compound, system, method, remark, C_Q(⁷¹Ga) [MHz], asymmetry parameter η of the electric field gradient tensor
low-density amorphous structure of InGaZnO4 at 4.75 grams per cubic centimetre, "Ga atom (bonded to 4 O at 1.81 to 1.92 Å), no defects, quench #7", r²SCAN, such values missed their lab check; a learned potential made the glass, -20.2, 0.34